Calculated properties

| formula | space group | case | measured | functional | remark | result |
|---|---|---|---|---|---|---|
| SnPtS2Se2 | P2/m | sheet, 3 layers | - | rev-vdW-DF2 | - | energy of cleavage 0.31 J/m² |
| Ga2PSb | P3m1 | (11-20) surface, 8.1 Å film | - | DFT-PBE | - | ionization potential 4.80 eV |
| gamma-Ge3N4 | Fd-3m, cubic | Al-on-Ge substitution (4-fold site), on 1 of 12 sublattice sites | - | DFT-PBE | - | calculated maximum bandgap in the neighbourhood of the Fermi energy 1.905 eV; calculated gap between the highest occupied and lowest unoccupied levels 0.000 eV |
| Si2GeO6 | C2, monoclinic | - | - | DFT-PBE | - | volume 13.7 Å3/atom |
| Sc2TaNbO8 | Cm, monoclinic | - | - | DFT-PBEsol | - | E_form -3.22 eV per atom |
| W2Mo2S5Se3 | Cm, monoclinic | nanosheet, 1 monolayer | - | DFT (LDA) | - | calculated VBM–CBM gap 1.67 eV |
| MoReS2Te2 | Imm2 | P substituting for S (next to 1 Mo and 2 Re), 25% P | - | rSCAN | - | density of states within about 0.4 eV of the Fermi energy 0.508 states/eV per atom |
| graphite (C) | P63/mmc | sheet, 3 layers | - | rev-vdW-DF2 | doubtful: differences from other cells or methods may come from unequal k-meshes, smearings or other settings | energy of cleavage 0.39 J/m² |
| VBC | P-6m2, hexagonal | neutral B interstitial, 36 atoms per supercell | - | DFT (LDA) | - | max. displacement of host atoms 0.709 angstrom |
| Cd2Hg2ZnTe5 | Cm, monoclinic | - | - | vdW-DF2 | - | calculated gap between the highest occupied and lowest unoccupied levels 0.019 eV |
| RuIr2NiAl4 | R-3m, rhombohedral | - | - | DFT-PBEsol | - | volume 13.0 Å3/atom |
| Sn4S5Te2Se | Cm, monoclinic | - | - | PET-OMat-S (machine-learned potential) | - | isotropic aggregate VS 1.955 km s⁻¹; θD^el 214.8 K |
| antiperovskite Sr3SnO | - | - | - | PBE+D3(BJ) | - | volume 26.8 Å3/atom |
| Bi3Te2Se | P3m1, trigonal | - | - | PBE+D4 | - | calculated gap between the highest occupied and lowest unoccupied levels 0.118 eV |
| MgPtO2 | R-3m, rhombohedral | neutral Pt-site vacancy, 28-atom supercell, elemental reference states | - | DFT-PBE | - | formation enthalpy 3.90 eV |
| W3MoSe4Te4 | P3m1, trigonal | neutral W-on-Te antisite defect (site 1 of 4), 36-atom supercell, elemental reference states | - | rev-vdW-DF2 | - | formation enthalpy 4.15 eV |
| (100)-oriented CoB surface | Pnma, orthorhombic | 10.3 Å thick film | - | DFT-PBE | - | surface energy per unit area 3.03 J/m² |
| Ge2Sb2Te5 | Cm | (010) surface, 12.0 Å film | bulk Ge2Sb2Te5 (amorphous): optical gap 0.7 eV (optical absorption) | DFT-r2SCAN | - | calculated VBM–CBM gap 0.56 eV |
| Zn6S5Se | P3m1 | Cl substituting for S (site 1 of 5), 5% Cl | - | DFT-PBE | - | lattice parameter a 3.908 angstrom; c-axis length 19.12 angstrom; mean dopant–neighbour distance over the 4 closest atoms 2.597 angstrom; ΔV/V (per-atom volumes) 1.656 % |
| WMoTeSe3 | Cm, monoclinic | neutral Te-on-Mo antisite defect (next to 5 Se and 1 Te), 24 atoms per supercell | - | rVV10 | - | average outward breathing displacement of the defect's nearest neighbours 0.228 angstrom; max. displacement of host atoms 0.373 angstrom |
| (11-20)-oriented Ti2CO surface | R-3m, rhombohedral | 7.5 Å thick film | - | MACE-MPA-0 (machine-learned potential) | - | surface energy per unit area 2.67 J/m² |
| (001)-oriented AuCd-type MoPt surface | - | 4.9 Å thick film | - | DFT-PBEsol | - | average nearest-neighbor distance 2.692 angstrom; slab thickness d between the centres of the outermost atoms 2.982 angstrom; shortest interatomic distance d_min 2.692 angstrom |
| ZrTiTeSe3 | - | sheet | - | DFT-PBE | - | work function Φ 5.08 eV |
| (10-10)-oriented HgCdS2 surface | P6_3mc, hexagonal | 10.8 Å thick film | - | HSE06@PBE | - | calculated minimum direct energy gap 1.494 eV |